Crystal, Symmetry, Method, Modulus of elasticity in shear [GPa], Young's modulus of elasticity [GPa]
Ni2YSi2, "I4/mmm, tetragonal", DFT (r2SCAN), 79, 200
V2Mn3Ga, P-3m1, DFT (r2SCAN), 77, 179
MgCu2SiSe3S, "Cm, monoclinic", r2SCAN+rVV10, 27, 72
Bi3Sc4Te, "Cmmm, orthorhombic", DFT (r2SCAN), 38, 96
Sc2GaGe, Amm2, DFT (r2SCAN), 64, 156
TiRh3Zn2, Cmmm, DFT (r2SCAN), 86, 226
Ti3PdAl4, P4/mmm, DFT (r2SCAN), 71, 181
NaSmF4, P1, DFT (r2SCAN), 42, 107
Ti8C3N2, C2/m, DFT (r2SCAN), 117, 288
Cu6Sr2P5, "I4/mmm, tetragonal", DFT (r2SCAN), 57, 143
KBa7W8O32, I-4, DFT (r2SCAN), 22, 59
CuGeSiP3, "Cm, monoclinic", r2SCAN+rVV10, 60, 150
Ni3Ti-type Pd3Zr, -, DFT (r2SCAN), 85, 222
GaCuMn, "Imma, orthorhombic", DFT (r2SCAN), 78, 189
MoY6O12, "R-3, rhombohedral", DFT (r2SCAN), 71, 185
Zn2CaSb2, "P-3m1, trigonal", r2SCAN+rVV10, 18, 49
ordered Ta0.75Nb0.25C, "Cmmm, orthorhombic", DFT (r2SCAN), 228, 557
NaAu2Sb2, C2/m, r2SCAN+rVV10, 17, 46
Ti2ZrO, "Cmmm, orthorhombic", r2SCAN+rVV10, 100, 247
CrScC2, "P63/mmc, hexagonal", DFT (r2SCAN), 140, 337
Ti2HfO6, "Pbcn, orthorhombic", DFT (r2SCAN), 78, 205
Ca3Se2S, Immm, DFT (r2SCAN), 38, 93
Cu2CdSiSe3S, Cm, r2SCAN+rVV10, 27, 71
ordered Zr0.75Ti0.25C, "R-3m, rhombohedral", DFT (r2SCAN), 171, 414
Hf2GeC, P63/mmc, DFT (r2SCAN), 103, 257
Rb2(SeH)I, P21/m, r2SCAN+rVV10, 6, 15
GaRh4Si3, "Pm, monoclinic", DFT (r2SCAN), 96, 249
Nb2Ca3O8, "R-3m, rhombohedral", DFT (r2SCAN), 44, 114
CoMo3Zr2, "P63/mmc, hexagonal", DFT (r2SCAN), 52, 142
NiCaBN, "P4/nmm, tetragonal", DFT (r2SCAN), 81, 204
BiSbTe3, "R3m, rhombohedral", r2SCAN+D4, 18, 44
Zn7La8C8Sb, "Cm, monoclinic", DFT (PBEsol), 24, 64